With r2SCAN, we obtain for Fe5CoPd2 (R-3m) an average volume per atom of 12.9 Å^3/atom.